Calculated properties

Calculations on Si₂P₂O in Cmc2₁, no. 36 (ε_biax = +1% in the (001) plane) with PBE yield a mean electron effective mass of 0.47 electron masses.